Calculated properties

NiGe, thin (001)-oriented layer, thickness: approx. 9 Å by DFT (PBE) (remark: doubtful) → average DOS within approximately ±0.2 eV of the Fermi level 0.483 states/eV per atom